Calculated properties

Ru4Zr3Sb (#166), (0001)-oriented surface, half a layer of Sb termination above Ru by r2SCAN -> outward displacement of the outermost Sb atoms relative to the slab centre -0.15 Å
Zn4Ca2Sr (#71), (001)-oriented surface, Ca termination above Zn by r2SCAN -> outward displacement of the outermost Ca atoms relative to the slab centre -0.05 Å
C10H15CaNO9P2 (#2), (010)-oriented surface, H termination above O, 3 H, H2O2, H, C2H and CaC4HO4 by r2SCAN+rVV10 -> outward displacement of the outermost H atoms relative to the slab centre 0.07 Å
PdRb2Se2 (#71), (011)-oriented surface, Rb termination above Se by r2SCAN+rVV10 -> outward displacement of the outermost Rb atoms relative to the slab centre -0.10 Å